Computed values

formula & space group & system & theory & remark & result \\
\hline
CaPtAl(100) & No. 62 & 10.6 Å thick film & r²SCAN & - & mean distance to the nearest neighbour 2.654 Å; distance between the film's outermost nuclei 9.748 Å; shortest distance between two atoms 2.415 Å \\
Ru$_{2}$Ir$_{2}$Co$_{5}$Pt & No. 12 & - & MACE-MPA-0 (machine-learned potential) & - & bulk modulus 252 GPa \\
TiCoNiAl5 & I4mm & - & MACE-MPA-0 (machine-learned potential) & - & volume 13.8 Å³/atom \\
Ca$_{8}$PN$_{4}$(001) & No. 216 & 15.7 Å thick film & optPBE-vdW & doubtful: it includes the strain energy of another functional's geometry & surface energy 0.52 J/m2 \\
Mg2Pb3S5 & C2/m & - & TASK & - & calculated widest gap near the Fermi level 1.171 eV; calculated gap between filled and empty levels 1.171 eV \\
CsRbTe$_{3}$(110) & No. 36 & 20.5 Å thick film & PET-OMat-S (machine-learned potential) & - & surface energy 0.10 J/m2 \\
K$_{2}$AuAsS$_{4}$ & No. 11 & neutral Au$_{As}$, 32-atom supercell, referenced to the pure elements & PET-OMat-S+D3(BJ) (machine-learned potential) & - & formation energy 3.35 eV \\
manganese pyroarsenate (Mn$_{2}$As$_{2}$O$_{7}$) & No. 12 & (110) surface, 10.4 Å thick film & LDA & not the ground state & surface energy 0.62 J/m2 \\
Mg$_{2}$CdTe$_{3}$ & No. 9 & I$_{Te}$ (site 1 of 3), substituted fraction x = 1/18 & MACE-MPA-0+D3(BJ) (machine-learned potential) & - & substitution energy 0.11 eV \\
Ta$_{2}$NbWS$_{8}$ & No. 25 & - & r2SCAN+D3(BJ) & - & lattice constant a 3.288 Å; lattice constant b 12.24 Å; lattice constant c 5.705 Å \\
LaBiO$_{2}$Te(100) & No. 107 & 8.1 Å thick film & HSE03 & doubtful: it includes the strain energy of another functional's geometry & surface energy 0.68 J/m2 \\
BaV$_{3}$O$_{8}$ & No. 148 & Cl$_{O}$ (3-fold site), substituted fraction x = 1/24 & r²SCAN & - & density of states within about 0.4 eV of the Fermi level 0.168 states/eV per atom; spin polarisation near the Fermi level 96.86 %; net spin moment of the cell 4 μB; largest spin moment on one atom 1.428 μB \\
MgPd$_{14}$In & No. 123 & neutral In$_{Pd}$ (site 4 of 5), 32-atom supercell, referenced to the pure elements & SevenNet-0 (machine-learned potential) & - & formation energy -0.54 eV \\
FeAl$_{6}$Si$_{2}$ & No. 189 & Ge$_{Si}$, substituted fraction x = 1/6 & HSE06 & doubtful: it includes the strain energy of another functional's geometry & substitution energy -0.07 eV \\
CrB-type niobium monoboride(100) & No. 63 & 8.2 Å thick film & r²SCAN & - & density of states within about 0.2 eV of the Fermi level 0.524 states/eV per atom \\
SrPt2O6 & P-31m & neutral O vacancy, 27-atom cell & PBEsol & - & density of states within about 0.4 eV of the Fermi level 0.751 states/eV per atom \\
Y$_{2}$PoTe & No. 123 & - & r2SCAN+SOC & - & density of states within about 0.4 eV of the Fermi level 0.585 states/eV per atom; energy of mixing from YPo and YTe in the Fm-3m structure 10.14 meV/atom \\
VSn$_{3}$S$_{6}$Se$_{2}$ & No. 8 & neutral Se$_{Sn}$ (next to 4 S and 2 Se), 24-atom supercell, referenced to the pure elements & LDA & doubtful: it includes the strain energy of another functional's geometry & formation energy 1.57 eV \\
CsRbTc2F12 & R-3m & - & vdW-DF-C09 & - & volume 16.3 Å³/atom \\
CaMgGa$_{2}$ & No. 225 & - & MS2 & - & volume 21.2 Å³/atom \\
Al$_{4}$NAs$_{3}$ & No. 5 & neutral Va$_{Al}$ (next to 4 As), 48-atom supercell, referenced to the pure elements & BEEF-vdW & doubtful: it includes the strain energy of another functional's geometry & formation energy 1.83 eV \\
Pt$_{2}$NiIn$_{4}$(10-11) & No. 166 & 3.6 Å thick film & r²SCAN & - & surface energy 0.83 J/m2 \\
HfAuN & - & (010) slab, thickness ≈ 10 Å, indices referred to the ordered cell & rVV10 & - & work function 4.25 eV \\
NiAs-type ScTe & P63/mmc & - & r²SCAN & - & density of states within about 0.4 eV of the Fermi level 0.761 states/eV per atom \\
TiNi$_{2}$Cu(100) & No. 59 & 6.3 Å thick film & optPBE-vdW & doubtful: it includes the strain energy of another functional's geometry & surface energy 1.89 J/m2 \\
Co3Ni & P-6m2 & - & LDA & - & density of states within about 0.4 eV of the Fermi level 1.180 states/eV per atom; spin polarisation near the Fermi level -41.35 %; largest spin moment on one atom 1.511 μB \\
Cu$_{2}$SiS$_{3}$ & No. 36 & Pd$_{Cu}$, substituted fraction x = 1/12 & r2SCAN+rVV10 & - & net spin moment of the cell 1 μB; largest spin moment on one atom 0.415 μB \\
WTi3Mo2C6 & C2/m & - & PBEsol & - & bulk modulus 321 GPa \\
half-Heusler ZrIrAs(110) & - & 17.2 Å thick film & HSE12s & - & calculated smallest direct gap 0.367 eV \\
Hf3Se & Cmcm & (110) surface, 10.1 Å film & PBEsol & - & density of states within about 0.2 eV of the Fermi level 0.986 states/eV per atom \\
HfNb2VC4 & I4/mmm & (100) surface, 8.9 Å film & r2SCAN+SOC & - & density of states within about 0.2 eV of the Fermi level 0.302 states/eV per atom \\
Ba$_{4}$As$_{2}$ClI & No. 10 & - & AM05 & - & calculated widest gap near the Fermi level 1.179 eV; calculated gap between filled and empty levels 1.179 eV \\